Calculated properties

* Ge(100)-(2×1), with one H on each dimer atom, etch step (*Ge)2(*GeH)GeH + H2(g) → (*Ge)(*GeH)GeH2 + *GeH (H2 breaking the Ge-Ge back bond), 1.28 nm² cell: r2SCAN+rVV10 (remark: this method missed its lab check on barriers) activation barrier relative to the adsorbed reactants 2.58 eV, transition-state energy relative to the separated reactants 2.53 eV, activation energy of the reverse reaction 1.76 eV, overall reaction barrier, taken as the greatest climb from any state to one after it 2.58 eV
* otherwise H-covered Si(001)-2×1, reaction SbCl3(g) → SbCl2* + Cl* (dissociative adsorption) at the two atoms of one dimer (bare Si and bare Si), 2.36 nm² cell: r2SCAN+rVV10 (remark: this method missed its lab check on barriers; no saddle was found; the barrier from the intact adsorbed state is unknown) E_act, measured from the start of the reaction coordinate 0.00 eV
* a-Al2O3 with an OH site density of 7.2 sites/nm², reaction O-H* + Mo(PhEt)2 → O-Mo(PhEt)(PhEt·H)* (Mo(PhEt)2 = bis(ethylbenzene)molybdenum) at a full inhibitor layer of butylphosphonic acid (bound by BuPO3H2 + OH* → PC4H10O3* + H2O; 5.4 per nm²), less one molecule per cell,, lateral cell area: 1.11 nm²: r2SCAN+rVV10 (remark: not checked against measurements; crowded by its periodic images; from a constrained structure, not a true saddle; one patch of a glass that a learned potential made; the reference layer relaxed to a lower form; the slab has a lower form) activation energy from the adsorbed state 8.48 eV
* otherwise clean Si(001)-2×1, with its top layer of Ge, reaction AsH* → As* + H* (decomposition of an adsorbed fragment; the group's H moves to a surface Ge atom that is two bonds from its site) bridging the two atoms of one dimer (Ge and Ge), 2.36 nm² cell: HSE06-D3(BJ)//r2SCAN+rVV10 (remark: r2SCAN+rVV10 missed its lab check on barriers) barrier height ΔE‡ 1.31 eV, reverse barrier height 1.02 eV
* SiO2(101) (α-cristobalite, 4.9 single silanols/nm²), reaction O-GaMe2* + O → O-GaMe(CH2)* + OH (hydrogen abstraction by a radical; following O-H* + GaMe3 → O-GaMe2* + CH4; the grafted Ga is bonded to one O and one OH of the surface), periodic cell with a 1.63 nm² cross section: rev-vdW-DF2//r2SCAN+rVV10 (remark: not checked against measurements) energy barrier relative to the adsorbed reactants 0.13 eV, transition-state energy relative to the separated reactants -0.41 eV, reverse activation energy relative to the adsorbed products 0.09 eV, overall activation energy (maximum energy increase from any state to any later state, including desorption) 0.42 eV
* clean Si(001)-2x1, one As in the nearest non-bonded like site of the top layer, reaction PH3(g) → PH2* + H* (dissociative adsorption) at the two atoms of one dimer (bare Si and bare Si), 2.36 nm² slab cell: RPBE//r2SCAN+rVV10 (remark: r2SCAN+rVV10 missed its lab check on barriers; the adsorbed state is at another site) activation barrier relative to the adsorbed state 0.70 eV
* hydroxylated monoclinic ZrO2(-111) surface with a bridging OH density of 4.5 nm⁻², reaction O-H* + SiMe3(NMe2) → O-SiMe3* + HNMe2 (first ligand exchange), 1.33 nm² slab cell: HSE06-D3(BJ)//r2SCAN+rVV10 (remark: r2SCAN+rVV10 missed its lab check on barriers) activation barrier relative to the adsorbed state 0.62 eV, transition-state energy relative to the separated reactants -0.41 eV, reverse activation energy from the adsorbed products 1.30 eV, overall activation energy, largest rise from any state to a later one, with desorption included 0.62 eV
* β-Si3N4(0001) (NH2: 6.0 nm⁻², NH: 6.0 nm⁻²), etch step (*N)2(*NH)GeF + HF(g) → (*N)2GeF2···*NH2 (HF adding across the Ge-N back bond (to *NH); Ge in place of the reacting Si atom), periodic slab with a lateral area of 1.50 nm²: HSE06-D3(BJ)//r2SCAN+rVV10 (remark: r2SCAN+rVV10 missed its lab check on barriers; a higher saddle may lie on the way) activation barrier relative to the adsorbed reactants 1.13 eV, transition-state energy relative to the separated reactants 0.41 eV, activation energy of the reverse reaction 0.40 eV
* clean AlN(000-1)-2×2 with Al adatoms, reaction H2(g) → H* + H* (dissociative adsorption; H goes to the Al adatom and H to the N rest atom) at an adatom and the nearest rest atom (bare Al and bare N), 1.00 nm² cell: RPBE//r2SCAN+rVV10 (remark: r2SCAN+rVV10 missed its lab check on barriers) activation barrier relative to the adsorbed state 0.40 eV, transition-state energy relative to the separated reactants 0.36 eV, reverse reaction barrier 2.70 eV
* otherwise H-passivated 4H-SiC(11-20), reaction C3H8(g) → CH(CH3)2* + H* (dissociative adsorption; CH(CH3)2 goes to the Si atom and H to the C atom) at two bonded surface atoms (bare Si and bare C), 1.07 nm² slab cell: HSE06-D3(BJ)//r2SCAN+rVV10 (remark: r2SCAN+rVV10 missed its lab check on barriers; a lower path may exist) activation barrier relative to the adsorbed state 1.32 eV, transition-state energy relative to the separated reactants 0.83 eV, reverse reaction barrier 3.37 eV, effective energy barrier (largest climb from any state to any later state on the path) 1.32 eV
* amorphous HfAl2O5, reaction Al-O + NH3 → Al-NH2 + H-O of one molecule with one Al-O bond, at one 1.82 Å bond picked as typical, with the attacked Al bonded to 5 O, and the leaving O to 3 Al at angles of 98° and 132° to the bond: r2SCAN+rVV10 (remark: barely checked against measurements; a learned potential made the glass; other bonds change too; probably about 0.2 eV too low, to judge by coupled cluster on molecules; the search is unsure in glasses with a metal; includes the molecule's move from another atom, where it may react more easily; the attacked bond doesn't fully break) activation energy Ea from the lowest-energy pre-reaction state at the bond 1.55 eV
* amorphous HfO2 with 6.7 F per nm², ligand transfer F* + In(CH3)3 → CH3* + InF(CH3)2, which hands CH3 to a top Hf atom (originally bonded to 5 F and 1 O), 1.19 nm² cell: ωB97M-V//r2SCAN+rVV10 (remark: r2SCAN+rVV10 missed its lab check on barriers; a higher saddle may lie on the way; a lower path may exist; one patch of a glass that a learned potential made; the barrier may be largely the molecule's release from another site; the surface is metastable, as it has a lower form) activation barrier relative to the adsorbed state 0.78 eV, transition-state energy relative to the separated reactants -0.32 eV, reverse activation energy from the adsorbed products 0.19 eV
* OH-terminated a-MoO3 (4.1 OH/nm²) as a model for molybdenum native oxide, reaction C2H5O* → C2H4O + H* at a full inhibitor layer of ethanol (bound by EtOH + OH* → C2H5O* + H2O; 3.4 per nm²), lateral cell area: 1.46 nm²: r2SCAN+rVV10 (remark: this method missed its lab check on layers' densities and losses; from a constrained structure, not a true saddle; one patch of a glass that a learned potential made) activation energy (E_act) 1.17 eV
* pristine TiN(100), reaction MoOCl4 → MoOCl3* + Cl* at a full inhibitor layer of aniline (bound by aniline → C6H6N* + ½ H2; 4.5 per nm²), lateral cell area: 1.78 nm²: r2SCAN+rVV10 (remark: not checked against measurements; an unconfirmed saddle; its electronic state is in doubt; the adsorbed precursor is ionized, so this holds only at about one per cell; the top may be a constrained point on the way into the layer) activation energy from the adsorbed state 0.89 eV